Calculated properties

Formula  Space group  System  Method  Remark  Defect formation enthalpy ΔH_f [eV]
9R Li  R-3m  neutral Li vacancy (site 2 of 2), 48-atom cell, from the pure elements  MEAM (force field)  -  0.50
Ga5AlN6  Cm, monoclinic  neutral vacant gallium site (site 4 of 5), pure-element reservoirs, 36-atom supercell  GGA-PBE  doubtful: it includes the strain energy of another functional's geometry  7.35